With r2SCAN+rVV10, we obtain for BuNH2 adsorbed on amorphous HfO2 with 6.7 OH per nm² (coverage 0.84 per nm², intact) (remark: one small patch, and a learned potential made the glass) a shortest interfacial N-Hf bond, adsorbate N to substrate Hf of 2.44 Å, a maximum adsorption-induced C–N bond length change of 0.014 Å and a largest change in C-C bond length on adsorption of -0.010 Å.